Simulation summary

Si in place of C close to the boundary between the SiO2 film and the 4H-SiC(1-100) substrate, at a depth of 1.9 Å in the 4H-SiC from interface 1, site bound to 4 Si by HSE06 (remark: one site in one model) -> net spin moment (charge state 0) 0.00 μB, length of the Si atom's shortest bond, to Si (charge state 0) 2.164 Å, intrinsic atomic orbital (IAO) charge of the Si atom (charge state 0) -0.34 e